Computed values

crystal	symmetry	system	expt.	theory	remark	result
orthorhombic BaAu2GaGe	Cmme	In replacing Ga (In_Ga), 1 in 6	-	DFT (PBEsol)	-	near-Fermi-level density of states (DOS, window half-width ≈ 0.4 eV) 0.495 states/eV per atom
FeSi-type RuSi	P2_13	Te replacing Ru (Te_Ru), 1 in 16	-	DFT (r2SCAN)	doubtful	net spin magnetic moment per cell 1.997 μB; max. atomic spin moment ms 0.288 μB
monoclinic Na4SiCN4	C2/m	-	-	HSE12s	doubtful	hole effective mass mh* harmonically averaged over directions 2.099 m₀
rhombohedral CdBr2	R-3m	sheet, 1 layer	-	r²SCAN+rVV10	-	calculated Eg 3.98 eV
NiNb2S6	C2/m	neutral Nb vacancy, 27-atom cell	-	vdW-DF-cx	-	near-Fermi-level density of states (DOS, window half-width ≈ 0.4 eV) 0.319 states/eV per atom
trigonal Si2Te3	P-31m	sheet, 1 layer	bulk Si2Te3 (hexagonal, P-31c): band gap = 1.89 eV	r²SCAN+rVV10	-	calculated Eg 0.00 eV
trigonal SrY2S3	P-3m1	P replacing S (P_S) (next to 6 Y), 1 in 12	-	DFT (r2SCAN)	-	a-axis lattice constant 4.011 angstrom; c-axis lattice parameter 9.942 angstrom; ⟨dNN⟩ (dopant site, 6-fold coordination) 2.730 angstrom; volumetric strain based on volume per atom 0.851 %
orthorhombic Cd4HgSSe4	Imm2	neutral interstitial Se (Se_i), 30-atom cell, from the pure elements	-	DFT (r2SCAN)	-	defect formation energy 1.45 eV
hexagonal BaPtBi	P-6m2	La replacing Ba (La_Ba), 1 in 8	-	hybrid DFT (HSE06)	doubtful	substitutional energy -0.55 eV
cubic FePd7	Fm-3m	neutral Pd monovacancy (V_Pd) (next to 12 Pd), 32-atom cell	-	hybrid DFT (HSE06)	-	near-Fermi-level density of states (DOS, window half-width ≈ 0.4 eV) 0.530 states/eV per atom; spin polarization P close to the Fermi level -66.62 %; net spin magnetic moment per cell 24.3 μB; max. atomic spin moment ms 3.846 μB
monoclinic CaLaCuTe3	P2_1/m	-	-	r²SCAN+rVV10	-	V/N 31.4 A^3/atom
Rb2ZrBr6	I4/m	K substituting for Rb, 1 in 8	-	PET-OMat-S (machine-learned potential)	-	substitutional energy 0.14 eV
V2MnBr6	C2/m	sheet, 1 layer	-	hybrid DFT (HSE06)	not the ground state	E_vac − E_VBM 6.40 eV
tetragonal CrCuAl2	P4/mmm	neutral Cu antisite on the Al site (Cu_Al), 32-atom cell	-	DFT (r2SCAN)	-	near-Fermi-level density of states (DOS, window half-width ≈ 0.4 eV) 0.471 states/eV per atom; spin polarization P close to the Fermi level 16.41 %; net spin magnetic moment per cell 21.38 μB; max. atomic spin moment ms 2.836 μB
monoclinic Fe3Pt2Pd	P2/m	-	-	PET-OMat-S (machine-learned potential)	-	bulk elastic modulus 192 GPa
trigonal In3GaAl4P8	P3m1	Ge replacing Al (Ge_Al) (site 2 of 4), 1 in 12	-	DFT (r2SCAN)	-	substitutional energy 2.12 eV
zinc-blende AlP	F-43m	Pd substituting for Al, 1 in 27	-	DFT (LDA)	-	calculated energy of the lowest unoccupied state relative to the highest occupied state 0.000 eV
Fe2Ir3Zn	P4/mmm	-	-	DFT (PBEsol)	without LO-TO splitting	ω_max(Γ) 291 cm⁻¹
SrPd2Al	P63/mmc	(10-10) surface, 11.3 Å film	-	DFT (r2SCAN)	-	avg. NN distance rNN 2.698 angstrom; slab thickness d between the centres of the outermost atoms 9.920 angstrom; minimum interatomic distance 2.522 angstrom
orthorhombic ordered Ga0.5In0.5As	Pmc2_1	(110) slab, 3.6 Å film	-	optB88-vdW	doubtful: it includes the strain energy of another functional's geometry	specific surface energy 0.49 J/m^2
tetragonal Sc2MoMn	P4mm	-	-	DFT (r2SCAN)	-	a-axis lattice constant 3.053 angstrom; c-axis lattice parameter 7.712 angstrom; density 5.564 g/cm^3; avg. NN distance rNN 2.677 angstrom; minimum interatomic distance 2.524 angstrom
double perovskite LiLa2NbO6	-	-	-	SevenNet-l3i5+D3(BJ) (machine-learned potential)	-	VRH shear modulus G 48.72 GPa; Young's modulus (Voigt–Reuss–Hill average) 126.3 GPa; Poisson's ratio (Voigt–Reuss–Hill average) 0.296; polycrystalline longitudinal elastic wave velocity vl 5.269 km s⁻¹; shear sound speed (polycrystalline) 2.834 km s⁻¹; elastic Debye temperature θD 401.0 K
hexagonal Zr6CoSn2	P-62m	Hf replacing Zr (Hf_Zr) (13-fold site), 1 in 18	-	DFT (r2SCAN)	-	near-Fermi-level density of states (DOS, window half-width ≈ 0.4 eV) 0.955 states/eV per atom
rhombohedral V2Ru3Ge2	R3m	(11-20) slab, 10.4 Å film	-	HISS	doubtful	CBM depth below vacuum 4.30 eV
hexagonal Sc4InBiN2	P-6m2	neutral Sc monovacancy (V_Sc) (site 1 of 2), 32-atom cell, from the pure elements	-	r²SCAN+SOC	doubtful: it includes the strain energy of another functional's geometry	defect formation energy 2.18 eV
monoclinic HfGeO4	C2/c	In replacing Hf (In_Hf), 1 in 4	-	DFT (r2SCAN)	-	net spin magnetic moment per cell 0.999 μB; max. atomic spin moment ms 0.091 μB
hexagonal La2PtPdP2	P-6m2	neutral P monovacancy (V_P) (next to 3 Pt), 24-atom cell, from the pure elements	-	DFT (r2SCAN)	-	defect formation energy 3.35 eV
Hf6PtSn	Pm-3	Au substituting for Pt, 1 in 4	-	optB88-vdW	-	near-Fermi-level density of states (DOS, window half-width ≈ 0.4 eV) 0.930 states/eV per atom
tetragonal Y2Pt2Pd4B	I4/mmm	neutral Pd monovacancy (V_Pd), 36-atom cell, from the pure elements	-	r²SCAN+rVV10	-	defect formation energy 1.53 eV
tetragonal Zr4NS	I4_1md	(110) slab, 8.4 Å film	-	DFT (LDA)	-	calculated Eg 0.00 eV
orthorhombic W5Ta3Mo	Imm2	-	-	DFT (r2SCAN)	-	average bond length from Ta to its 8 closest atoms 2.797 angstrom
orthorhombic Ta13Mo3	Amm2	neutral Ta monovacancy (V_Ta) (site 5 of 7), 32-atom cell	-	DFT (PBEsol)	-	near-Fermi-level density of states (DOS, window half-width ≈ 0.4 eV) 1.087 states/eV per atom